Computed values

optB88-vdW//rev-vdW-DF2 run on bond-breaking step that turns adsorbed CH3CH into adsorbed CH3C plus hydrogen adatom on Co/Si-terminated CoSi(100) (remark: not checked against measurements) finished: ΔE_r (each adsorbed species calculated separately) = 0.29 eV
rev-vdW-DF2 run on one Si dopant at a first-layer W lattice site of the W(110) slab (remark: this method missed its lab check on pure metals) finished: energy to replace one tungsten atom with silicon using the elemental solids as reservoirs = -1.15 eV, E_segr from a like site at 4.4 Å depth to this site (negative if exothermic) = -1.65 eV
LAK on r²SCAN geometries run on amorphous Ga-Zn-O with Ga:Zn = 1:2, O atom (bonded to 4 Zn; 3.88 Å from the defect) at interstitial H (charge +1; as a hydroxyl; nearest metals Ga at 2.4 Å, Zn at 2.5 Å, Zn at 2.5 Å, Zn at 2.6 Å and Zn at 2.8 Å) (remark: such values missed their lab check; a learned potential made the glass; includes a lasting rearrangement of the glass) finished: electric quadrupole coupling constant C_Q of the O-17 nucleus = -1.84 MHz
rev-vdW-DF2 run on CH3C(C)(CH3)NH2 adsorbed on Mo(110) finished: q_ads (Bader) = -0.89 e, work function shift on adsorption at 1 adsorbate per 1.12 nm² = -0.87 eV, largest harmonic frequency of the adsorbed species = 3434 1/cm